First-principles data

The (100) surface plane of Pt2TiZrSi2 (Pmn21) (3.8 Å film) was studied in vdW-DF-C09 (remark: doubtful: it includes the strain energy of another functional's geometry), where its E_surf equals 2.6 J m⁻².
Within PBEsol, the (11-20) surface plane of Ga2BAs3 (P3m1) (5.8 Å film) (remark: doubtful: it includes the strain energy of another functional's geometry) is found to have an E_surf of 0.6 J m⁻².
The (110) surface plane of AlGaRu2 (P4/mmm) (8.4 Å film) was studied in WC (remark: doubtful: it includes the strain energy of another functional's geometry), where its E_surf equals 2.2 J m⁻².
The (11-20) surface plane of CSi3 (P3m1) (10.1 Å film) was studied in CHGNet 0.3.0 (machine-learned potential), where its E_surf equals 0.7 J m⁻².
The (010) surface plane of Sn3PbO8 (Cmmm) (6.9 Å film) was studied in PBE, where its E_surf equals 0.7 J m⁻².
Within PBE, the (110) surface of Ta2NbC2Si (I4mm) (6.6 Å film) is found to have an E_surf of 1.8 J m⁻².
Within vdW-DF-cx, the (11-20) surface plane of PtRu (P-6m2) (5.5 Å film) (remark: doubtful: it includes the strain energy of another functional's geometry) is found to have an E_surf of 3.0 J m⁻².
The (100) surface plane of Ga3As2Sb (I-4m2) (4.2 Å film) was studied in BLYP (remark: doubtful: it includes the strain energy of another functional's geometry), where its E_surf equals 0.3 J m⁻².
Within SevenNet-0 (machine-learned potential), the (110) surface plane of CoFeBeSi (F-43m) (3.8 Å film) is found to have an E_surf of 2.0 J m⁻².
Within LDA, the (100) surface plane of beta-elemental tin (5.9 Å film) (remark: doubtful: it includes the strain energy of another functional's geometry) is found to have an E_surf of 0.4 J m⁻². When Sn (I41/amd) is measured, the mean surface energy is 0.685 J/m² (at the melting point).
The (001) surface plane of Ti4ZrN5 (I4/m) (6.5 Å film) was studied in CHGNet 0.3.0 (machine-learned potential), where its E_surf equals 0.8 J m⁻².
The (111) surface plane of Cu3Au-type PtCu3 (8.6 Å film) was studied in PBE, where its E_surf equals 1.4 J m⁻².
Within r2SCAN, the (010) surface plane of NbTiO4 (Cmmm) (10.1 Å film) is found to have an E_surf of 0.7 J m⁻².
Within PBEsol, the (010) surface plane of InAl5N6 (C2/m) (4.4 Å film) is found to have an E_surf of 3.7 J m⁻².
The (110) surface plane of hafnium(IV) silicate (HfSiO4) (F-43m) (11.7 Å film) was studied in PBE, where its E_surf equals 1.5 J m⁻².
Within rSCAN, the (0001) surface plane of t-tellurium (9.9 Å film) (remark: doubtful: it includes the strain energy of another functional's geometry) is found to have an E_surf of 0.4 J m⁻².
The (0001) surface plane of hexagonal lanthanum trichloride (4.3 Å film) was studied in PET-OMat-S (machine-learned potential), where its E_surf equals 0.1 J m⁻².
The (110) surface plane of NaKSe (F-43m) (7.7 Å film) was studied in PBE+D3(BJ) (remark: doubtful: it includes the strain energy of another functional's geometry), where its E_surf equals 0.4 J m⁻².
Within EAM (force field), the (001) surface plane of Mo4W3 (C2/m) (10.5 Å film) is found to have an E_surf of 2.6 J m⁻².
Within PBE, the (11-20) surface plane of NbTaN2 (P-6m2) (6.0 Å film) is found to have an E_surf of 2.5 J m⁻².
The (010) surface plane of PdPtGeSi (P21/m) (3.6 Å film) was studied in r2SCAN (remark: doubtful: it includes the strain energy of another functional's geometry), where its E_surf equals 1.0 J m⁻².
Within PBEsol, the (100) surface of ScTaB2 (Pmn21) (4.7 Å film) is found to have an E_surf of 2.9 J m⁻².
Within MACE-MPA-0 (machine-learned potential), the (100) surface plane of hafnium titanate (HfTiO4) (I-4m2) (3.9 Å film) is found to have an E_surf of 0.6 J m⁻².
The (110) surface of TiNbSi4 (F222) (6.3 Å film) was studied in LDA (remark: doubtful: it includes the strain energy of another functional's geometry), where its E_surf equals 2.7 J m⁻².